Computed values

Formula, Case, Method, Remark, Shortest Mn-Ir distance from the solute [Å], Bader charge of the Mn solute [e], Hirshfeld magnetic moment of the Mn solute [μB], Voronoi volume of the Mn solute [Å³]
manganese at the coincidence-lattice interface of iridium (111) with the aluminum-terminated (0001) face of α-phase Al2O3, "energetically preferred site, 0.77 nm² of interface per solute atom, 3:1 surface cells matched at 30°, mismatch strain of -1.1% and -1.1% taken up by Al2O3", DFT-r2SCAN, "an idealized interface, with no sites tried inside the Al2O3", 2.67, 1.04, 3.49, 13.8